We ran r2SCAN+rVV10 on the ligand transfer O* + NbCl5 → O-NbCl4* + Cl*, which hands Cl to a top Si atom (originally bonded to 4 O) on a-SiO2 with 1.4 free OH/nm² (in-plane supercell area: 1.45 nm2) (remark: one patch of a glass that a learned potential made; the site is in a strained three-membered ring; the surface is metastable, as it has a lower form) and found that its q_Bader(Si, reacting atom) at the TS is 3.22 e, its q_Bader(O, reacting atom) at the TS is -1.50 e, its q_Bader(Nb, reacting atom) at the TS is 2.52 e and its q_Bader(Cl, reacting atom) at the TS is -0.62 e.